Simulation summary

When a (112̄0)-oriented surface of Li₂UN₂ (P3̄m1, #164) (3.4 Å slab) is calculated with HSEsol (remark: doubtful), the calculated band gap is 0.27 eV.
When BaSr3Sn2O8 (Amm2) is calculated with HSE06, the calculated band gap is 4.49 eV.
We ran GW (G0W0 from r2SCAN) on a (112̄0)-oriented surface of YScCSe (R3m, #160) (7.1 Å slab) and found that its calculated band gap is 2.11 eV.
We ran HISS on a 2D form of AgHS (Aem2, #39) (4 ML) and found that its calculated band gap is 2.95 eV.
We ran HISS on a (100)-oriented surface of Pd₄AuIn (C2/m, #12) (4.2 Å slab) and found that its calculated band gap is 0.00 eV.
When CdCo₂F₆ (P3̄1m, #162) is calculated with HISS, the calculated band gap is 5.22 eV.
We ran r2SCAN+SOC on the (10-10) surface of Ca2RhZn3 (P63/mmc) (9.2 Å film) and found that its calculated band gap is 0.00 eV.
When a (100)-oriented surface of Zr₂TiGeO₈ (Imm2, #44) (9.9 Å slab) is calculated with HISS, the calculated band gap is 3.97 eV.
When a (110) film of Au8Ag (about 12 Å thick ({100} on the underlying cubic axes), with Pt for the outermost Au) is calculated with mBEEF, the calculated band gap is 0.00 eV.
We ran HSE06 on the (110) surface of MnFe3PtNi3 (P4mm) (5.5 Å film) and found that its calculated band gap is 0.00 eV.
We ran HSE06 on La2InGa (Fm-3m) and found that its calculated band gap is 0.00 eV.
When the (001) surface of Pb5Sn2S7 (P-1) (9.2 Å film) is calculated with HSE06, the calculated band gap is 1.18 eV.